First-principles data

SevenNet-l3i5 (machine-learned potential) predicts that InAl3As3Bi (Amm2, #38) (remark: without LO-TO splitting) has a highest phonon wavenumber at q = 0 (without LO–TO splitting) of 319 cm-1.
GGA-PBEsol predicts that Ni2SnSb (P-6m2) (remark: without LO-TO splitting) has a highest phonon wavenumber at q = 0 (without LO–TO splitting) of 272 cm-1.
GGA-PBEsol predicts that calcium tin oxide (Ca3Sn2O7) (I4/mmm, #139) (remark: without LO-TO splitting) has a highest phonon wavenumber at q = 0 (without LO–TO splitting) of 767 cm-1.
PET-OMat-S (machine-learned potential) predicts that ScTiCu intermetallic (P-62m, #189) (remark: without LO-TO splitting) has a highest phonon wavenumber at q = 0 (without LO–TO splitting) of 263 cm-1.
HSE06 predicts that Ag2CuSn2 intermetallic (I4/mmm, #139) (remark: without LO-TO splitting) has a highest phonon wavenumber at q = 0 (without LO–TO splitting) of 162 cm-1.
PET-OMAD-S (machine-learned potential) predicts that GaSnBi intermetallic (I4mm, #107) (remark: without LO-TO splitting) has a highest phonon wavenumber at q = 0 (without LO–TO splitting) of 118 cm-1.
r²SCAN predicts that Ta8Re (I4/mmm) (remark: without LO-TO splitting) has a highest phonon wavenumber at q = 0 (without LO–TO splitting) of 168 cm-1.
GGA-PBEsol gives rubidium magnesium chromium fluoride (RbMgCrF6) (P312, #149) (remark: without LO-TO splitting) a highest phonon wavenumber at q = 0 (without LO–TO splitting) of 545 cm-1.
HSE06 predicts that PdAu6Sn (I4/mmm) (remark: without LO-TO splitting) has a highest phonon wavenumber at q = 0 (without LO–TO splitting) of 143 cm-1.
PET-OMat-S (machine-learned potential) predicts that Hg6S4SeTe (P3m1) (remark: without LO-TO splitting) has a highest phonon wavenumber at q = 0 (without LO–TO splitting) of 264 cm-1.
PET-OMat-S+D3(BJ) (machine-learned potential) gives CH6BF4N3 (R3m, #160) (remark: without LO-TO splitting) a highest phonon wavenumber at q = 0 (without LO–TO splitting) of 3535 cm-1.
GGA-PBEsol gives zirconium platinum nickel germanide (Zr3Pt2NiGe3) (P3m1, #156) (remark: without LO-TO splitting) a highest phonon wavenumber at q = 0 (without LO–TO splitting) of 263 cm-1.
PET-OMat-S (machine-learned potential) gives Hf3V intermetallic (Cmcm, #63) (remark: without LO-TO splitting) a highest phonon wavenumber at q = 0 (without LO–TO splitting) of 266 cm-1.
PET-OMat-S (machine-learned potential) gives Ta5C4N (R-3m) (remark: without LO-TO splitting) a highest phonon wavenumber at q = 0 (without LO–TO splitting) of 644 cm-1.
PET-OMat-S (machine-learned potential) predicts that AgCuPdSn (Pmmm) (remark: without LO-TO splitting) has a highest phonon wavenumber at q = 0 (without LO–TO splitting) of 172 cm-1.
MACE-MPA-0 (machine-learned potential) predicts that Nb4Co intermetallic (Ibam, #72) (remark: without LO-TO splitting) has a highest phonon wavenumber at q = 0 (without LO–TO splitting) of 285 cm-1.
GFN1-xTB (tight binding) gives Al4PAs3 (Amm2) (remark: without LO-TO splitting) a highest phonon wavenumber at q = 0 (without LO–TO splitting) of 392 cm-1.
r²SCAN predicts that HgMgS2 (R3m) (remark: without LO-TO splitting) has a highest phonon wavenumber at q = 0 (without LO–TO splitting) of 333 cm-1.
PET-OMAD-S (machine-learned potential) predicts that W11Ru (Immm) (remark: without LO-TO splitting) has a highest phonon wavenumber at q = 0 (without LO–TO splitting) of 198 cm-1.
r²SCAN gives GdPdSn (P-62m) (remark: without LO-TO splitting) a highest phonon wavenumber at q = 0 (without LO–TO splitting) of 179 cm-1.
PET-OMat-S (machine-learned potential) predicts that RuAg3Co2 (P3m1) (remark: without LO-TO splitting) has a highest phonon wavenumber at q = 0 (without LO–TO splitting) of 254 cm-1.
GGA-PBEsol predicts that ruthenium aluminum silicide (Ru6Al5Si) (Cmmm, #65) (remark: without LO-TO splitting) has a highest phonon wavenumber at q = 0 (without LO–TO splitting) of 362 cm-1.
HSE06 predicts that FeRuIrMgC (Pmmm, #47) (remark: not the ground state; without LO-TO splitting) has a highest phonon wavenumber at q = 0 (without LO–TO splitting) of 616 cm-1.
GGA-PBEsol gives plutonium selenide (PuSe) (Pm-3m, #221) (remark: without LO-TO splitting) a highest phonon wavenumber at q = 0 (without LO–TO splitting) of 125 cm-1.